Simulation summary

## monoclinic ScWN3 in #11
MS2 results
calculated minimum direct energy gap: 1.898 eV

## orthorhombic Ca3TaN3 in #63, neutral Ta self-interstitial, 28-atom supercell
GGA-PBEsol results
calculated ε(lowest unoccupied) − ε(highest occupied): 0.000 eV

## (010)-oriented rhombohedral Cd4HgSe2Te3 surface in #160, 6.7 Å thick film
r2SCAN+D3(BJ) results
remark: doubtful: it includes the strain energy of another functional's geometry
surface energy: 0.38 J m-2

## tetragonal Ta4Cr3WN4 in #107
r²SCAN results
formation energy from the elements: -0.81 eV per atom

## (100)-oriented orthorhombic RbO4Br surface in #62, 14.1 Å thick film
HSE results
VBM depth below vacuum: 8.16 eV

## (110)-oriented tetragonal V4Pt5Au surface in #123, 7.6 Å thick film
r²SCAN results
mean nearest-neighbour distance: 2.603 Å
film thickness (nucleus to nucleus): 6.245 Å
shortest interatomic distance: 2.508 Å

## (0001)-oriented rhombohedral Pd3S2 surface in #155, 10.3 Å thick film
optB88-vdW results
DOS near EF (about ±0.2 eV): 0.546 states/eV per atom

## monoclinic Y6Te3Se2 in #12, neutral vacancy on the Y sublattice (next to 3 Se and 3 Te), 33-atom supercell
v2-sregTM results
DOS near EF (about ±0.4 eV): 0.634 states/eV per atom

## triclinic Sn7Ge3Si4 in #1, neutral vacancy on the Ge sublattice (site 1 of 3), 42-atom supercell, referenced to the pure elements
OFR2 results
remark: doubtful: it includes the strain energy of another functional's geometry
energy of formation: 2.20 eV

## (100)-oriented tetragonal MoNi2Si2 surface in #127, 10.1 Å thick film
DFT-LDA results
calculated VBM–CBM gap: 0.00 eV

## (110)-oriented M-type YTaO4 surface, 9.5 Å thick film
DFT-LDA results
VBM depth below vacuum: 5.61 eV

## monoclinic MoRuRhCo in #6, neutral vacancy on the Mo sublattice (site 2 of 2), 32-atom supercell, referenced to the pure elements
r²SCAN results
remark: doubtful: the cells may be in different spin or electronic states, so their differences needn't come from the stated change
energy of formation: 1.93 eV

## (100)-oriented tetragonal BeHg3Te4 surface in #121, 9.4 Å thick film
GGA-PBEsol results
conduction band minimum below the vacuum level: 4.73 eV

## (11-20)-oriented hexagonal MgO surface in #186, 8.1 Å thick film
GGA-PBEsol results
surface energy: 1.44 J m-2
expt.: MgO (Fm-3m): surface energy 1.2 J/m² (experimental)

## HgIn4As4Se in R3m, (11-20) surface, 6.5 Å film
r²SCAN results
mean nearest-neighbour distance: 2.605 Å
film thickness (nucleus to nucleus): 4.836 Å
shortest interatomic distance: 2.540 Å

## (11-20)-oriented hexagonal Sr2CoCuP2 surface in #187, 5.9 Å thick film
HSE results
VBM depth below vacuum: 3.72 eV